DFT results

| compound | case | functional | remark | energy of the transition state less that on the clean surface, both relative to the gas [eV] |
|---|---|---|---|---|
| reaction Sc(MeCp)3* → Sc(MeCp)2* + (MeCp)* on Al/Sc-terminated Al3Sc(111) precovered with 6.9 CH3 per nm² | 2.03 nm² cell | RPBE//rev-vdW-DF2 | only an estimate, as no saddle converged; it binds differently on the clean surface; the clean surface's value is doubtful | 2.18 |
| the reaction Ti(CH3)Cl3* + Al* → Ti(CH3)Cl2* + AlCl* on Al-terminated γ-TiAl(110) precovered with 17.5 Al per nm² | 1.37 nm² cell | optB88-vdW//rev-vdW-DF2 | the same calculation in rev-vdW-DF2 missed its lab check on clean surfaces' barriers; only an estimate, as no saddle converged; it binds differently on the clean surface; the top lies below the separated reactants or products | 1.40 |
| the reaction TiCl4* → TiCl3* + Cl* on Si-terminated C54-TiSi2(111) precovered with 3.7 N(CH3)2 per nm² | 1.36 nm² cell | rev-vdW-DF2 | this method missed its lab check on clean surfaces' barriers; the surface itself rearranges; the layer rearranges into a higher form than its reference, and a lower one may exist; it binds differently on the clean surface | 1.10 |
| dissociation of adsorbed HCOOH to adsorbed COOH and H on Mo(110) with 2.3 preadsorbed acetylacetonate ligands per nm² | 1.75 nm² cell, acac: acetylacetonate | r2SCAN+rVV10//rev-vdW-DF2 | the same calculation in rev-vdW-DF2 missed its lab check on clean surfaces' barriers; the layer has a lower arrangement that the search missed; the saddle is mainly another motion than the bond's breaking; the clean surface's cell may differ in width | 0.31 |
| Si3H8* → SiH3SiHSiH3* + H* on Ni-precovered, Si-terminated NiSi2(111) (15.6 Ni/nm²) | 1.15 nm² cell | optB88-vdW//rev-vdW-DF2 | the same calculation in rev-vdW-DF2 missed its lab check on clean surfaces' barriers; the barrier may be far too high, as the path may not begin at the reactant's lowest pose; it binds differently on the clean surface; the top lies below the separated reactants or products | -2.36 |
| reaction H2* + Cl* → HCl* + H* on Ru/Si-terminated CsCl-type RuSi(110) precovered with 8.2 Cl per nm² | 0.97 nm² cell | rev-vdW-DF2 | this method missed its lab check on clean surfaces' barriers; the layer has a lower arrangement that the search missed; the surface itself rearranges; the layer rearranges into a higher form than its reference, and a lower one may exist; the search may have missed a lower arrangement of the layer; it binds differently on the clean surface | 1.07 |
| surface step Rh(acac)(CO)2* → Rh(CO)2* + acac* on the rhodium (211) surface predosed with 7.9 O per nm² | 1.78 nm² cell, acac: acetylacetonate | r2SCAN+rVV10//rev-vdW-DF2 | the same calculation in rev-vdW-DF2 missed its lab check on clean surfaces' barriers; the surface itself rearranges; DFT didn't follow the whole path; the slab's lower magnetic state isn't used; it binds differently on the clean surface | 3.02 |
| reaction Co(tmeda)Cl2* → Co(CH3N(CH2)CH2CH2N(CH3)CH3)Cl2* + H* on Co/Si-terminated CoSi(100) precovered with 10.2 H per nm² | 1.56 nm² cell, tmeda: tetramethylethylenediamine | rev-vdW-DF2 | this method missed its lab check on clean surfaces' barriers; the clean surface was searched harder than the layer; it binds differently on the clean surface | 2.84 |
| reaction Ru(cymene)(tmm)* + O* → Ru(cyclo[C(CH(CH3)2)CHCHC(CH2)CHCH])(tmm)* + OH* on Ru(0001) precovered with 5.0 O per nm² | 1.59 nm² cell, cymene: p-cymene, tmm: trimethylenemethane | rev-vdW-DF2 | this method missed its lab check on clean surfaces' barriers; the clean surface's cell may differ in width | 0.63 |
| dissociation of adsorbed SiHCl3 into SiCl3* and H* on Si-terminated NbSi2(10-12) bearing 7.8 CH3 per nm² | 1.53 nm² cell | r2SCAN+rVV10//rev-vdW-DF2 | the same calculation in rev-vdW-DF2 missed its lab check on clean surfaces' barriers; the surface itself rearranges; the layer rearranges into a higher form than its reference, and a lower one may exist; may include a further rebuilding of the surface; the saddle is mainly another motion than the bond's breaking; the clean surface's value is doubtful | 1.18 |
| the reaction SiH2Cl2* → SiHCl2* + H* on Si-terminated TaSi2(10-12) precovered with 6.5 I per nm² | 1.53 nm² cell | RPBE//rev-vdW-DF2 | the barrier may be too high, as the path starts above the reactants' lowest state; the layer rearranges into a higher form than its reference, and a lower one may exist; the search may have missed a lower arrangement of the layer; it binds differently on the clean surface | 3.86 |
| Ir(CH2CHCH2)3* → Ir(CH2CHCH2)2(CH2CCH2)* + H* on Ir(111) already carrying 1.9 × 10¹⁴ CH2CHCH2/cm² | 1.61 nm² cell | RPBE//rev-vdW-DF2 | it binds differently on the clean surface | 1.23 |
| reaction Ni(CH2CHCH2)(Cp)* → Ni(CH2CHCH)(Cp)* + H* on Ni-terminated δ-Ni2Si(100) (axes b < a < c) precovered with 13.4 Si per nm² | 1.05 nm² cell | rev-vdW-DF2 | this method missed its lab check on clean surfaces' barriers; the surface itself rearranges; it binds differently on the clean surface | 2.13 |
| reaction Ni(EtCp)2* → Ni(cyclo[C(CHCH3)CHCHCHCH])(EtCp)* + H* on Al/Ni-terminated NiAl(110) precovered with 1.8 CH3CH(CH2)CH3 per nm² | 1.64 nm² cell | rev-vdW-DF2 | this method missed its lab check on clean surfaces' barriers; it binds differently on the clean surface | -0.22 |
| the reaction AlCl3* → AlCl2* + Cl* on Al/Ir-terminated IrAl(110) precovered with 15.6 Ir per nm² | 1.02 nm² cell | rev-vdW-DF2 | this method missed its lab check on clean surfaces' barriers; the clean surface's value is doubtful | -0.20 |
| reaction Ir(cyclo[CCHCHCHCH])* → Ir* + cyclo[CCHCHCHCH]* on Si-terminated IrSi(011) (axes b < a < c) precovered with 15.3 Si per nm² | 1.57 nm² cell | optB88-vdW//rev-vdW-DF2 | the same calculation in rev-vdW-DF2 missed its lab check on clean surfaces' barriers; the saddle has no imaginary mode on a rigid slab; the layer is metastable | -1.60 |